compound, symmetry, case, theory, remark, result
indium phosphide (InP), -, "point defect W_In, charge-state-specific ground-state geometry", HSE06 hybrid DFT, -, "elastic dipole P at charge 0, with Pij = P δij (positive for expansion of the host) -4.3 eV"
zinc selenide (ZnSe), -, "point defect Fe_Zn, charge-state-specific ground-state geometry", r2SCAN meta-GGA, not checked against measurements, "elastic dipole P at charge 0, with Pij = P δij (positive for expansion of the host) 0.3 eV"
rock-salt tantalum carbide, Fm-3m, point defect P_Ta, DFT (PBEsol), not checked against measurements, "one third of the trace of the isotropic elastic dipole tensor, Tr(P)/3 (positive if the defect expands the lattice) -6.9 eV"